When Fe2AlGaGe2 (space group #99) is calculated with HSE, the volume is 14.0 Å^3/atom.
When Sc2Au3Ag (space group #99) is calculated with PET-OMat-S (machine-learned potential), the lowest optical-branch frequency at the BZ center (negative for an imaginary mode) is 64.70 cm^-1.
We ran vdW-DF-C09 on TiSn (space group P63/mmc) and found that its lowest optical-branch frequency at the BZ center (negative for an imaginary mode) is 121.2 cm^-1.
When AlB3N3As (space group #160) is calculated with optB88-vdW, the E_f is -0.71 eV atom⁻¹.